Computed values

Within HSE06-D3(BJ)//r²SCAN+rVV10 with a CCSD(T) cluster correction, the etch step (*Si)Si(OH)3 → *Si(OH) + Si(OH)2(g) (Si(OH)2 leaving) on H-covered Si(111) with one adatom bound to each topmost Si (1.15 nm² cell) (remark: r2SCAN+rVV10 missed its lab check on barriers; a lower path may exist; the products lie above the transition state; the saddle covers only part of the step) is found to have an activation barrier of 2.03 eV and an overall barrier (largest rise from any state to a later one, desorption included) of 2.21 eV.